First-principles data

formula & system & functional & remark & result \\
\hline
isolated neutral B–Au atom pair & putative electronic ground state & scalar-relativistic r²SCAN & - & HOMO energy at 0.2 Å -5.93 eV; HOMO energy at 0.25 Å -5.86 eV; HOMO energy at 0.3 Å -5.57 eV; HOMO energy at 0.35 Å -5.22 eV; HOMO energy at 0.4 Å -5.02 eV; HOMO energy at 0.45 Å -4.93 eV \\
isolated neutral Ca–Os atom pair & putative electronic ground state & scalar-relativistic r²SCAN & - & HOMO energy at 0.7 Å -3.99 eV; HOMO energy at 0.8 Å -4.89 eV; HOMO energy at 0.9 Å -6.31 eV; HOMO energy at 1 Å -5.91 eV; HOMO energy at 1.1 Å -5.52 eV; HOMO energy at 1.2 Å -5.26 eV \\
an isolated pair of neutral K and V atoms & lowest electronic state found & scalar-relativistic r²SCAN & - & HOMO energy at 0.5 Å -6.29 eV; HOMO energy at 0.6 Å -7.01 eV; HOMO energy at 0.7 Å -6.21 eV; HOMO energy at 0.8 Å -4.76 eV; HOMO energy at 0.9 Å -4.28 eV; HOMO energy at 1 Å -3.92 eV \\
isolated neutral Kr–Rh atom pair & putative electronic ground state & scalar-relativistic r²SCAN & - & HOMO energy at 0.3 Å -2.61 eV; HOMO energy at 0.35 Å -2.20 eV; HOMO energy at 0.4 Å -3.63 eV; HOMO energy at 0.45 Å -2.29 eV; HOMO energy at 0.5 Å -2.40 eV; HOMO energy at 0.6 Å -2.85 eV \\
isolated neutral Zn–Ir atom pair & putative electronic ground state & scalar-relativistic r²SCAN & - & HOMO energy at 0.35 Å -1.76 eV; HOMO energy at 0.4 Å -1.88 eV; HOMO energy at 0.45 Å -2.22 eV; HOMO energy at 0.5 Å -3.49 eV; HOMO energy at 0.6 Å -5.54 eV; HOMO energy at 0.7 Å -5.32 eV \\
isolated neutral Ba–Ta atom pair & putative electronic ground state & scalar-relativistic r²SCAN & - & HOMO energy at 0.9 Å -3.77 eV; HOMO energy at 1 Å -3.63 eV; HOMO energy at 1.1 Å -3.60 eV; HOMO energy at 1.2 Å -4.13 eV; HOMO energy at 1.3 Å -4.03 eV; HOMO energy at 1.4 Å -3.60 eV \\
isolated neutral He–Ar atom pair & putative electronic ground state & scalar-relativistic r²SCAN & - & HOMO energy at 0.6 Å -3.52 eV; HOMO energy at 0.7 Å -3.19 eV; HOMO energy at 0.8 Å -2.91 eV; HOMO energy at 0.9 Å -2.24 eV; HOMO energy at 1 Å -2.85 eV; HOMO energy at 1.1 Å -3.85 eV \\
isolated neutral N–S atom pair & putative electronic ground state & scalar-relativistic r²SCAN & - & HOMO energy at 0.35 Å -3.86 eV; HOMO energy at 0.4 Å -3.78 eV; HOMO energy at 0.45 Å -3.65 eV; HOMO energy at 0.5 Å -3.51 eV; HOMO energy at 0.6 Å -3.22 eV; HOMO energy at 0.7 Å -4.33 eV \\
isolated neutral Ar–Ca atom pair & putative electronic ground state & scalar-relativistic r²SCAN & - & HOMO energy at 0.5 Å -3.67 eV; HOMO energy at 0.6 Å -5.42 eV; HOMO energy at 0.7 Å -4.44 eV; HOMO energy at 0.8 Å -4.48 eV; HOMO energy at 0.9 Å -3.48 eV; HOMO energy at 1 Å -3.20 eV \\
Rb + Rb system (two neutral atoms in free space) & putative electronic ground state & scalar-relativistic r²SCAN & - & HOMO energy at 0.7 Å -3.58 eV; HOMO energy at 0.8 Å -2.96 eV; HOMO energy at 0.9 Å -2.41 eV; HOMO energy at 1 Å -3.04 eV; HOMO energy at 1.1 Å -2.41 eV; HOMO energy at 1.2 Å -2.69 eV \\
an isolated pair of neutral Hf and W atoms & lowest electronic state found & scalar-relativistic r²SCAN & - & HOMO energy at 0.4 Å -3.48 eV; HOMO energy at 0.45 Å -3.20 eV; HOMO energy at 0.5 Å -2.14 eV; HOMO energy at 0.6 Å -4.77 eV; HOMO energy at 0.7 Å -5.05 eV; HOMO energy at 0.8 Å -6.00 eV \\
isolated neutral Na–Te atom pair & putative electronic ground state & scalar-relativistic r²SCAN & the basis may hold a barely bound electron too tightly & HOMO energy at 0.2 Å -0.98 eV; HOMO energy at 0.4 Å -0.02 eV \\
isolated neutral Mn–Pd atom pair & putative electronic ground state & scalar-relativistic r²SCAN & - & HOMO energy at 0.25 Å -1.78 eV; HOMO energy at 0.3 Å -2.97 eV; HOMO energy at 0.35 Å -4.21 eV; HOMO energy at 0.4 Å -5.01 eV; HOMO energy at 0.45 Å -4.94 eV; HOMO energy at 0.5 Å -4.58 eV \\
isolated neutral P–W atom pair & putative electronic ground state & scalar-relativistic r²SCAN & - & HOMO energy at 0.25 Å -5.35 eV; HOMO energy at 0.3 Å -3.68 eV; HOMO energy at 0.35 Å -3.02 eV; HOMO energy at 0.4 Å -3.25 eV; HOMO energy at 0.45 Å -4.31 eV; HOMO energy at 0.5 Å -4.31 eV \\
an isolated pair of neutral Rb and Os atoms & lowest electronic state found & scalar-relativistic r²SCAN & - & HOMO energy at 1.4 Å -4.48 eV; HOMO energy at 1.5 Å -4.50 eV; HOMO energy at 1.6 Å -4.35 eV; HOMO energy at 1.8 Å -3.64 eV; HOMO energy at 2 Å -3.26 eV; HOMO energy at 2.2 Å -3.92 eV \\
isolated neutral Cr–Tc atom pair & putative electronic ground state & scalar-relativistic r²SCAN & - & HOMO energy at 0.6 Å -3.20 eV; HOMO energy at 0.7 Å -2.99 eV; HOMO energy at 0.8 Å -2.99 eV; HOMO energy at 0.9 Å -3.16 eV; HOMO energy at 1 Å -3.30 eV; HOMO energy at 1.1 Å -3.35 eV \\
isolated neutral In–Re atom pair & putative electronic ground state & scalar-relativistic r²SCAN & - & HOMO energy at 1.5 Å -4.34 eV; HOMO energy at 1.6 Å -4.37 eV; HOMO energy at 1.8 Å -4.52 eV; HOMO energy at 2 Å -4.62 eV; HOMO energy at 2.2 Å -4.27 eV; HOMO energy at 2.4 Å -4.34 eV \\
an isolated pair of neutral Se and Ta atoms & lowest electronic state found & scalar-relativistic r²SCAN & - & HOMO energy at 1.4 Å -4.39 eV; HOMO energy at 1.5 Å -4.26 eV; HOMO energy at 1.6 Å -4.12 eV; HOMO energy at 1.8 Å -4.16 eV; HOMO energy at 2 Å -4.39 eV \\
isolated neutral Al–K atom pair & putative electronic ground state & scalar-relativistic r²SCAN & - & HOMO energy at 0.4 Å -5.67 eV; HOMO energy at 0.45 Å -4.39 eV; HOMO energy at 0.5 Å -5.64 eV; HOMO energy at 0.6 Å -5.11 eV; HOMO energy at 0.7 Å -4.05 eV; HOMO energy at 0.8 Å -3.05 eV \\
isolated neutral Cl–Ir atom pair & putative electronic ground state & scalar-relativistic r²SCAN & - & HOMO energy at 0.7 Å -7.21 eV; HOMO energy at 0.8 Å -6.01 eV; HOMO energy at 0.9 Å -5.48 eV; HOMO energy at 1 Å -5.11 eV; HOMO energy at 1.1 Å -5.67 eV; HOMO energy at 1.2 Å -5.41 eV \\
an isolated pair of neutral Ti and Se atoms & lowest electronic state found & scalar-relativistic r²SCAN & - & HOMO energy at 0.25 Å -4.87 eV; HOMO energy at 0.3 Å -4.48 eV; HOMO energy at 0.35 Å -4.32 eV; HOMO energy at 0.4 Å -6.25 eV; HOMO energy at 0.45 Å -5.26 eV; HOMO energy at 0.5 Å -4.94 eV \\
isolated neutral As–Pd atom pair & putative electronic ground state & scalar-relativistic r²SCAN & - & HOMO energy at 0.3 Å -5.23 eV; HOMO energy at 0.35 Å -1.48 eV; HOMO energy at 0.4 Å -2.73 eV; HOMO energy at 0.45 Å -5.89 eV; HOMO energy at 0.5 Å -5.64 eV; HOMO energy at 0.6 Å -4.83 eV \\
isolated neutral Ar–Zn atom pair & putative electronic ground state & scalar-relativistic r²SCAN & - & HOMO energy at 0.5 Å -3.12 eV; HOMO energy at 0.6 Å -2.66 eV; HOMO energy at 0.7 Å -3.24 eV; HOMO energy at 0.8 Å -3.80 eV; HOMO energy at 0.9 Å -3.99 eV; HOMO energy at 1 Å -4.02 eV \\
isolated neutral P–Au atom pair & putative electronic ground state & scalar-relativistic r²SCAN & - & HOMO energy at 2 Å -5.73 eV \\
isolated neutral Si–Ge atom pair & putative electronic ground state & scalar-relativistic r²SCAN & - & HOMO energy at 1.8 Å -5.76 eV; HOMO energy at 2 Å -5.36 eV \\
isolated neutral K–Sn atom pair & putative electronic ground state & scalar-relativistic r²SCAN & - & HOMO energy at 2 Å -2.79 eV; HOMO energy at 2.2 Å -3.08 eV; HOMO energy at 2.4 Å -3.23 eV; HOMO energy at 2.6 Å -3.39 eV; HOMO energy at 2.8 Å -3.46 eV \\
isolated neutral Na–Kr atom pair & putative electronic ground state & scalar-relativistic r²SCAN & - & HOMO energy at 0.2 Å -4.63 eV; HOMO energy at 0.25 Å -4.09 eV; HOMO energy at 0.3 Å -2.99 eV; HOMO energy at 0.35 Å -3.91 eV; HOMO energy at 0.4 Å -3.32 eV; HOMO energy at 0.45 Å -2.96 eV \\
isolated neutral Fe–Pd atom pair & putative electronic ground state & scalar-relativistic r²SCAN & - & HOMO energy at 0.7 Å -4.30 eV; HOMO energy at 0.8 Å -4.40 eV; HOMO energy at 0.9 Å -4.46 eV; HOMO energy at 1 Å -4.39 eV; HOMO energy at 1.1 Å -4.16 eV; HOMO energy at 1.2 Å -4.05 eV \\
isolated neutral Mg–Ir atom pair & putative electronic ground state & scalar-relativistic r²SCAN & - & HOMO energy at 0.6 Å -5.09 eV; HOMO energy at 0.7 Å -4.78 eV; HOMO energy at 0.8 Å -4.30 eV; HOMO energy at 0.9 Å -3.83 eV; HOMO energy at 1 Å -3.63 eV; HOMO energy at 1.1 Å -3.55 eV \\
an isolated pair of neutral W and Bi atoms & lowest electronic state found & scalar-relativistic r²SCAN & - & HOMO energy at 0.45 Å -3.28 eV; HOMO energy at 0.5 Å -3.41 eV; HOMO energy at 0.6 Å -4.68 eV; HOMO energy at 0.7 Å -4.88 eV; HOMO energy at 0.8 Å -4.83 eV; HOMO energy at 0.9 Å -4.88 eV \\
isolated neutral Li–Se atom pair & putative electronic ground state & scalar-relativistic r²SCAN & - & HOMO energy at 0.1 Å -2.39 eV; HOMO energy at 0.125 Å -2.35 eV; HOMO energy at 0.15 Å -2.33 eV; HOMO energy at 0.2 Å -2.37 eV; HOMO energy at 0.25 Å -2.40 eV; HOMO energy at 0.3 Å -2.42 eV \\
an isolated pair of neutral Mn and Pt atoms & lowest electronic state found & scalar-relativistic r²SCAN & - & HOMO energy at 1.3 Å -3.12 eV; HOMO energy at 1.4 Å -4.25 eV; HOMO energy at 1.5 Å -4.35 eV; HOMO energy at 1.6 Å -4.42 eV; HOMO energy at 1.8 Å -4.57 eV; HOMO energy at 2 Å -4.69 eV \\